DFT results

## Ba3Bi5O12 [Ia-3d]
r2SCAN results
V/N: 19 Å³ per atom

## FeTaO$_{4}$ (iron(III) tantalate) [P2/c]
r2SCAN results
enthalpy of formation: -2.5 eV/atom

## Mg$_{6}$GaGe$_{2}$ [P$\bar{6}$2m]
r²SCAN+rVV10 results
rigidity modulus: 30 GPa
elastic modulus: 76 GPa

## HgBiSb [Cm]
PBEsol results
bulk modulus B$_{0}$: 39 GPa

## Zr2Si [I4/mcm]
PBEsol results
enthalpy of formation: -0.8 eV/atom
measured: formation enthalpy -210 kJ/mol (298 K)

## NbFe$_{3}$Ni$_{12}$ [Im$\bar{3}$m]
r2SCAN results
bulk modulus B$_{0}$: 215 GPa

## geikielite (magnesium metatitanate)
PBE0 results
electronic contribution to the dielectric constant: 4.09
minimum optical phonon frequency at q = 0: 225 1/cm
frequency of the highest optical mode at the Γ point (LO–TO splitting included): 832 1/cm

## Mg$_{6}$Pd(110) slab [Cmcm]
r2SCAN results
surface energy σ: 0.8 J m-2

## Ba2CaTeO6 [Fm-3m]
r2SCAN results
bulk modulus B$_{0}$: 118 GPa

## Pb$_{2}$TeBr$_{2}$ [P$\bar{3}$m1]
HSEsol, of the electrons alone, at long wavelengths results
birefringence Δn: 0.705
refractive index (RI): 2.698

## Cd2Sn2SbP3 [C2]
strained cells' levels (r²SCAN, without spin-orbit coupling) results
hole deformation potential: 1.4 eV

## Ca$_{2}$CoIn$_{8}$ [P4/mmm]
r2SCAN results
enthalpy of formation: -0.3 eV/atom

## InSb$_{3}$Se$_{6}$ [P2$_{1}$/m]
a photodiode's simulation (drift-diffusion, with HSE06's gap and carriers and r²SCAN+rVV10's spectrum) results
photodetector bandwidth: 4.57 GHz
η × f$_{3dB}$: 3.80 GHz
saturation photocurrent per unit area: 1165.0 A/cm²
quantum efficiency at a wavelength of 980 nm: 83 %

## hexagonal delafossite silver ferrite
Boltzmann equation in r²SCAN+U results
remark: without scattering by spins
maximum-to-minimum directional phonon thermal conductivity ratio at 300 K from r²SCAN+U: 1.52
smallest eigenvalue of the κ$_{lat}$ tensor (r2SCAN+U, T = 300 K): 17.87 W/m·K
Tr(κ$_{ph}$)/3 at 300 K from the phonon Boltzmann equation at the r2SCAN+U level: 20.99 W/m·K

## KAgHfTe$_{3}$ [P2$_{1}$/m]
HSE06 results
calculated minimum direct energy gap: 0.79 eV

## AgCuCdSiTe$_{4}$ [I$\bar{4}$]
derived from AMSET without the carriers' screening of phonons (r²SCAN's bands fitted to HSE06's, with spin-orbit coupling), and from the phonons' Boltzmann equation (r²SCAN+rVV10) results
figure of merit zT at 600 K and optimal hole doping, with κ$_{l}$ scaled from its 300 K value: 0.83

## Li2Ni5Si [Pbam]
r2SCAN results
plasma energy ħω_p (r2SCAN): 3.08 eV
r2SCAN square-wire resistivity ρ (w = 8 nm, T = 300 K): 29.8 μΩ cm
phonon-limited resistivity at 77 K from the Ziman formula (r2SCAN): 2.90 μΩ cm
Drude momentum relaxation time at T = 300 K calculated with r²SCAN: 23.6 fs
temperature coefficient of the phonon-limited resistivity at 300 K in r2SCAN: 0.377 % per K
ratio of the resistivity along the least conductive direction to that along the most conductive: 1.82

## KAu$_{3}$In$_{4}$ [C2/m]
r2SCAN results
net spin moment: 0.0 μ_B/atom

## MgZn$_{4}$O$_{5}$ [Cmc2$_{1}$]
r2SCAN results
electronic contribution to the dielectric constant from r2SCAN: 3.89

## Cu$_{2}$BeSiTe$_{4}$ [I$\bar{4}$]
r2SCAN results
calculated Kane energy at the minimum direct band gap: 1.52 eV

## SrCrO4 [I41/a]
r2SCAN results
bulk modulus B$_{0}$: 77 GPa

## AgCd2AlTe4 [I-42m]
G₀W₀@r²SCAN, with spin-orbit coupling where it matters, averaged at 300 K, over all directions results
⟨m$_{e}$*⟩ (G₀W₀): 0.125 m0

## Cu$_{2}$HgGeTe$_{2}$Se$_{2}$ [C2]
r2SCAN results
V/N: 26 Å³ per atom

## CeMo$_{2}$Si$_{2}$C [P4/mmm]
r2SCAN results
maximum local moment m$_{max}$: 0.70 μ_B
magnetisation μ$_{0M}$: 0.00 T
abs((N_↑ − N_↓)/(N_↑ + N_↓)) at E$_{F}$: 0.00 %
energy of the lowest non-ferromagnetic order relative to the ferromagnetic state: -29 meV per magnetic atom